First-principles data

compound	symmetry	case	theory	remark	DOS within ~0.2 eV of E$_F$ [states/eV per atom]
intermetallic Ca$_2$Ni$_4$AgBi$_3$	P-4m2	keeping the Ca$_2$Ni$_4$AgSb$_3$ lattice	DFT (r2SCAN)	doubtful	0.493
NbWB$_2$ (niobium tungsten boride)	Amm2	-	DFT (r2SCAN)	-	0.352
Bi$_2$STeH$_2$	P-3m1	-	PBEsol+SOC	-	0.167
intermetallic Ta$_5$WRu$_4$	P4/mmm	-	MS1	-	0.988